- PtPdGeSi in Pmn2$_{1}$, Pt$_{Ge}$ (q = 0) defect, 32 atoms/cell: PBEsol N(E) within ~0.4 eV of E$_{F}$ 0.260 states/eV per atom
- Nb$_{3}$O$_{8}$ in Cmmm: PBE (remark: doubtful) N(E) within ~0.4 eV of E$_{F}$ 0.409 states/eV per atom
- GeSi$_{8}$C$_{3}$ in P3m1: GFN1-xTB (tight binding) N(E) within ~0.4 eV of E$_{F}$ 0.213 states/eV per atom
- Ag$_{6}$InSn in P4/mmm, Pb$_{In}$ defect, 1/4 substitution: PBE (remark: doubtful: the k-mesh, or the interpolation on it, may be too coarse) N(E) within ~0.4 eV of E$_{F}$ 0.257 states/eV per atom
- Th$_{4}$AsP$_{3}$Te$_{4}$ in I-42m: PBEsol (remark: doubtful) N(E) within ~0.4 eV of E$_{F}$ 0.275 states/eV per atom
- ordered Mo$_{0.5}$W$_{0.5}$B$_{4}$ in P-1: PBEsol N(E) within ~0.4 eV of E$_{F}$ 0.099 states/eV per atom
- La$_{2}$FeAlO$_{6}$ in R-3, V$_{Fe}$ (q = 0) defect, 40 atoms/cell: PBEsol (remark: doubtful) N(E) within ~0.4 eV of E$_{F}$ 0.265 states/eV per atom, spin polarization around the Fermi energy -99.05 %, cell spin magnetic moment 6 μB, highest spin magnetic moment among all atomic sites 1.634 μB
- CSi$_{7}$ in R3, Sb$_{Si}$ defect (site 2 of 3), 1/28 substitution: RPBE N(E) within ~0.4 eV of E$_{F}$ 0.211 states/eV per atom